First-principles data

With LAK on r2SCAN geometries, we obtain for an O atom (bonded to 2 In and 1 Zn; 3.54 Å from the defect) at interstitial H (charge +1; as a hydroxyl; nearest metals Ga at 2.5 Å, Zn at 2.6 Å, In at 2.7 Å, Zn at 2.8 Å and In at 3.0 Å) in amorphous In-Ga-Zn-O (In:Ga:Zn = 2:1:1) (remark: such values missed their lab check; a learned potential made the glass; includes a lasting rearrangement of the glass) a ¹⁷O C_Q of 2.96 MHz.

With r2SCAN+rVV10, we obtain for one triplet O2 molecule in phosphorus-doped oxide (PSG) with 1 P per 8 Si (Si32P4O74 cell) (most favorable site in one cell, center to nearest glass atom 2.73 Å before insertion, shortest contact after insertion 2.78 Å for O–O) (remark: not checked against measurements; the glass is a bond-switching model; the search can miss sites where the gas takes an electron or reacts) an insertion energy (from the gas phase, negative when bound) of -0.28 eV and a change in zero-point energy on dissolution of 0.03 eV.

With transition-state theory on ωB97M-V//r2SCAN+rVV10, we obtain for H2 adsorbed on a full inhibitor layer of chlorotrimethylsilane (bound by SiMe3Cl + H* → SiC3H9* + HCl; 2.7 per nm²) on amorphous Al2O3 surface with an OH density of 7.2 nm⁻² (supercell area 1.11 nm², p_gas = 10 Pa) (remark: r2SCAN+rVV10 missed its lab check on layers' densities and losses; one patch of a glass that a learned potential made; the slab has a lower form) a lg θeq for molecular adsorption at 250 °C, with no reactions considered of -9.0.

With DFT-r2SCAN, we obtain for sodium in an interstitial position in low quartz (silica) (in the q = +1 charge state) a mean Bader charge on 2 O atoms at 2.2 Å from the defect centre of -1.64 e, a mean Bader charge on 3 O atoms at 2.4 Å from the defect centre of -1.64 e, a Bader charge of one O atom 2.5 Å from the defect center of -1.64 e, a mean Bader charge on 2 Si atoms at 2.8 Å from the defect centre of 3.25 e, a mean Bader charge on 2 Si atoms at 2.9 Å from the defect centre of 3.26 e and a mean Bader charge on 2 Si atoms at 3.4 Å from the defect centre of 3.26 e.